Computed values

formula  symmetry  theory  calculated Eg^dir [eV]  ρ_calc [g/cm3]  energy above the convex hull of competing phases [meV atom⁻¹]
calcium titanium oxide (CaTi2O5)  #59  HSE06 hybrid DFT  4.91  3.44  11